Computed values

[PBEsol on r²SCAN+rVV10 geometries] freestanding (001)-oriented HfO₂ thin film 6 cation layers thick, cut from the ferroelectric orthorhombic Pca2_1 phase, polarization along c, 1×2 surface cell, positive and negative polar surfaces bearing 2 OH⁻ and 2 H⁺ respectively, La-doped (2 on Hf sites, with 1 O vacancy, per 52 Å² cell), dopants in the surface cation layer on the positive side (remark: the same calculation in r2SCAN+rVV10 missed its lab check; the doped film is only metastable with the dopants in the middle): ΔE_seg referenced to the film's central layers (negative if exothermic) = -0.819 eV per La
[PBEsol on r²SCAN+rVV10 geometries] freestanding (100)-oriented ZrO₂ thin film 6 cation layers thick, cut from the ferroelectric orthorhombic Pca2_1 phase, polar axis c, 1×2 cell, bare, doped with 1 La for Zr and 1 interstitial H per 51 Å² cell, dopants in the second cation layer (remark: the same calculation in r2SCAN+rVV10 missed its lab check; includes a move of the H to the surface): ΔE_seg referenced to the film's central layers (negative if exothermic) = -0.891 eV per La
[one-shot HSE06 on r²SCAN+rVV10 orbitals and geometries] free-standing (101) slab of tetragonal (P42/nmc) Hf₀.₅Zr₀.₅O₂ with 6 cation layers, indexed on a 3.6 × 3.6 × 5.2 Å cell, Hf and Zr in alternate planes, bare, doped with 1 La for Hf and 1 interstitial H per 45 Å² cell, dopants in the outermost cation layer (remark: the same calculation in r2SCAN+rVV10 missed its lab check; the doped film is only metastable with the dopants in the middle): ΔE_seg referenced to the film's central layers (negative if exothermic) = -2.577 eV per La